Compound	System	Theory	Remark	Work function of the uncoated surface [eV]
bare Al(111) surface	ordered monolayer of the sulfonic acid C18H38O3S (R-SO3H → RSO3* + ½ H2, R = octadecyl), 4.84 molecules/nm², 1 per cell	r²SCAN+rVV10 on rev-vdW-DF2 geometries	not checked against measurements	4.21